First-principles data

When orthorhombic TlPb₂Ta₃O₁₀ (space group Amm2, orthorhombic) is calculated with r2SCAN, the E_f is -2.47 eV atom⁻¹.

When rhombohedral As₃NS₃ (space group R3m, rhombohedral) is calculated with r²SCAN+D4, the V/N is 23.3 Å³ per atom.

When Na4LiAu3O4 (space group Pmn21) is calculated with DD-r²SCANH with spin-orbit coupling, the lowest direct band-to-band transition energy minus band gap in DD-r2SCANH is 0.44 eV.

When TmAu3 (space group I4/mmm) is calculated with PBE, the shear modulus G is 27.1 GPa and the Young's modulus is 75 GPa.

When orthorhombic CsU₂Se₆ (space group Immm, orthorhombic) is calculated with PBE, the V/N is 29.6 Å³ per atom.

We ran r2SCAN on trigonal Li₃LaCrN₃ (space group P3̄1m, trigonal) and found that its E_f is -0.86 eV atom⁻¹.

We ran r2SCAN on BaCa(CO3)2 (space group P-1) and found that its density is 3.50 g cm⁻³, its decomposition energy (negative if stable) is 13 meV atom⁻¹ and its cohesion energy is 6.07 eV atom⁻¹. In experiments on BaCa(CO3)2 (alstonite), the density is 3.72 g/cm³ (single crystal, natural, about 10% Sr on Ba site).

We ran r²SCAN+rVV10 on orthorhombic K₂SiP₂ (space group Ibam, orthorhombic) and found that its V/N is 26.6 Å³ per atom.

We ran r²SCAN+U on FeAlNbO6 (space group P1) and found that its E_f is -2.38 eV atom⁻¹.

We ran the RPA on formation and cohesion (on PBEsol's orbitals) on hexagonal Ti₄Ga₃ (space group P6/mmm, hexagonal) (remark: from hcp Ti) and found that its compound formation energy from RPA total energies is -0.46 eV atom⁻¹.

When tetragonal palladium(IV) fluoride (space group I4₁/a, tetragonal) is calculated with HSE06, the calculated minimum direct band gap is 0.94 eV.

When tetragonal Rb₂NiMnCl₆ (space group P4/mmm, tetragonal) is calculated with r²SCAN+U, the V/N is 24.5 Å³ per atom.